Calculated properties

compound, symmetry, case, functional, remark, result
reidite (ZrSiO4), I41/a, -1% biaxial strain in the (100) plane, PBEsol, -, hole eff. mass (directional harmonic avg.) 1.371 m_e; strain energy per atom 2.684 meV per atom; average in-plane stress (tensile positive) -4.105 GPa
cubic K3Sb, -, at 4 GPa, LDA, -, hole eff. mass (directional harmonic avg.) 0.771 m_e
CdO2Pb, "P4mm, #99", -, TPSS, doubtful, hole eff. mass (directional harmonic avg.) 0.665 m_e
O3SrZr, "I4/mcm, #140", cell parameters taken from BaZrO3, PBEsol, -, hole eff. mass (directional harmonic avg.) 2.062 m_e
O6Pb2SbSc, "P4/mmm, #123", (100) plane strained biaxially by +1.2%, PBE, -, hole eff. mass (directional harmonic avg.) 0.647 m_e; strain energy per atom 3.178 meV per atom; average in-plane stress (tensile positive) 3.030 GPa
orthorhombic CaCsI3, -, -, PBEsol, -, hole eff. mass (directional harmonic avg.) 0.836 m_e
BrCaCl, "P2/m, #10", (001) plane strained biaxially by +1.2%, PBE+D3(BJ), doubtful, hole eff. mass (directional harmonic avg.) 1.512 m_e
BiGeSbSe4, "Cm, #8", -, rev-vdW-DF2, -, hole eff. mass (directional harmonic avg.) 0.203 m_e